Computed values

| Compound | Space group | Case | Functional | Remark | Result | lab value |
|---|---|---|---|---|---|---|
| triclinic Sc3AuO6 | P-1, No. 2 | 300 K | r²SCAN | - | frequency ω at which the normalized cumulative κL reaches 50% 70 cm⁻¹; frequency ω at which the normalized cumulative κL reaches 90% 277 cm⁻¹ | - |
| monoclinic indium orthotantalate | - | valence-band holes | r²SCAN with spin–orbit coupling | - | thermopower S with 1e+18 carriers/cm³ at 600 K 831 μV/K; thermopower S with 1e+19 carriers/cm³ at 600 K 633 μV/K; thermopower S with 1e+20 carriers/cm³ at 600 K 436 μV/K; thermopower S with 1e+21 carriers/cm³ at 600 K 247 μV/K | - |
| triclinic Au2PtF8 | P-1, No. 2 | - | r²SCAN+rVV10 | - | average phonon wavenumber 277 cm⁻¹; first-moment Debye temperature 532 K; largest phonon DOS gap 69 cm⁻¹; zero-point energy 51.6 meV atom⁻¹; constant-volume specific heat capacity at 298 K 0.308 J/g·K | - |
| monoclinic BaGeSiS4 | P2_1/m, No. 11 | 300 K | r²SCAN+rVV10 | - | median mean free path of heat carriers 33 nm; median group velocity vg of the heat carriers 2.2 km s⁻¹; median τph (heat carriers) 12 ps | - |
| rhombohedral Ru3Nb2Si2 | R3m, No. 160 | - | r²SCAN | - | εs 54.3 | - |
| orthorhombic SnBeN2 | Pna2_1, No. 33 | - | r²SCAN | - | highest thickness-shear piezoelectric coupling K² 2.5 %; max. e31,f (clamped film) 0.72 C/m2; highest piezoelectric harvester figure of merit 4.7 GPa | - |
| alpha-GaO(OH) | Pnma | - | r²SCAN | - | convex hull distance ΔE_hull 0.0 meV atom⁻¹; atomisation energy per atom 4.44 eV/atom; crystallographic density Dx 5.20 g/cm³ | density 5.23 g/cm³ (orthorhombic, 298 K) |
| rhombohedral MgAg6F8 | R-3, No. 148 | valence-band holes | r²SCAN with spin–orbit coupling | The undoped crystal's own electrons and holes change the coefficient by 10 μV/K or more up to 10¹⁸ per cm³ at 600 K and up to 10²⁰ at 900 K, and the second set's often at heavier doping and lower temperature too. Those values, of which some even have their sign reversed, hang on the gap, and on giving electrons and holes the same relaxation time. r2SCAN usually makes a gap too narrow. HSE06 gives these bands a gap of 2.28 eV; The holes are so heavy that they may hop rather than move in bands, which the calculation assumes | thermopower S with 1e+18 carriers/cm³ at 900 K -529 μV/K; thermopower S with 1e+19 carriers/cm³ at 900 K -328 μV/K; thermopower S with 1e+20 carriers/cm³ at 900 K 485 μV/K; thermopower S with 1e+21 carriers/cm³ at 900 K 329 μV/K | - |
| orthorhombic PtAgAsS2 | Cmc2_1, No. 36 | electron carriers | HSE06 with spin–orbit coupling | - | thermopower S with 1e+18 carriers/cm³ at 600 K -566 μV/K; thermopower S with 1e+19 carriers/cm³ at 600 K -375 μV/K; thermopower S with 1e+20 carriers/cm³ at 600 K -205 μV/K; thermopower S with 1e+21 carriers/cm³ at 600 K -92 μV/K | - |
| monoclinic Pu3Si2 | P2_1/c, No. 14 | - | r²SCAN | - | spontaneous magnetization 1.69 T; DOS spin polarization at EF 88 % | - |
| orthorhombic SnZnCu2Se2S2 | Fmm2, No. 42 | - | r²SCAN with spin–orbit coupling | The undoped crystal's own electrons and holes change the coefficient by 10 μV/K or more up to 10¹⁸ per cm³ at 300 K, up to 10¹⁹ at 600 K and up to 10²⁰ at 900 K, and the second set's often at heavier doping and lower temperature too. Those values, of which some even have their sign reversed, hang on the gap, and on giving electrons and holes the same relaxation time. r2SCAN usually makes a gap too narrow. HSE06 gives these bands a gap of 0.82 eV | intrinsic c-axis conductivity per unit relaxation time (σc/τ) at T = 300 K 0.064 ×10¹⁸ per Ω m s; intrinsic c-axis conductivity per unit relaxation time (σc/τ) at T = 600 K 0.64 ×10¹⁸ per Ω m s; intrinsic c-axis conductivity per unit relaxation time (σc/τ) at T = 900 K 1.8 ×10¹⁸ per Ω m s | - |
| K2Te2 | P-62m | - | r²SCAN and r²SCAN+rVV10 | - | εs 6.2 | - |
| Bi4MgTe7 | P-3m1 | - | r²SCAN+rVV10 | - | one-dimensional r.m.s. amplitude of vibration of bismuth atoms at 298 K 0.118 Å; one-dimensional r.m.s. amplitude of vibration of magnesium atoms at 298 K 0.126 Å; one-dimensional r.m.s. amplitude of vibration of tellurium atoms at 298 K 0.108 Å | - |
| NaGdGeO4 | Pnma | - | r²SCAN | - | u_rms(Na) along a at 298 K 0.119 Å; r.m.s. amplitude of vibration of sodium parallel to the b axis at 298 K 0.109 Å; 298 K rms displacement ⟨u_c²⟩^(1/2) of sodium atoms 0.103 Å; u_rms(Gd) along a at 298 K 0.070 Å; r.m.s. amplitude of vibration of gadolinium parallel to the b axis at 298 K 0.072 Å; 298 K rms displacement ⟨u_c²⟩^(1/2) of gadolinium atoms 0.075 Å | - |
| GdGaO3 | Pnma | - | r²SCAN | - | u_rms(O) along a at 298 K 0.074 Å; r.m.s. amplitude of vibration of oxygen parallel to the b axis at 298 K 0.074 Å; 298 K rms displacement ⟨u_c²⟩^(1/2) of oxygen atoms 0.073 Å | - |
| tetragonal PrTeCl | P4/nmm, No. 129 | - | HSE06 | - | high-frequency dielectric constant 7.68; index of refraction (n) 2.77; double refraction 0.275; sub-gap reflectivity R 0.221; optical polarizability 13.6 Å³ per formula unit | - |